Calculated properties

LAK on r²SCAN geometries gives SiGe (space group F-43m) doped with 8.7×10²⁰ cm⁻³ Al occupying 3.7% of the Si sublattice (ordered alloy, periodic array of neutral dopants, at the undoped r2SCAN lattice, no spin-orbit coupling) (remark: not checked against measurements) a dopant-induced VB edge shift (host-core reference) of 0.142 eV, a spectral weight PKm(k) of the valence band edge state of 93 %, an atom-projected weight of Al at the valence band edge EV of 3.2 %, an EC(doped) − EC(undoped) with the host cores aligned of 0.064 eV, a CBM spectral weight of 99 % and an Al contribution to the conduction band minimum of 1.0 %.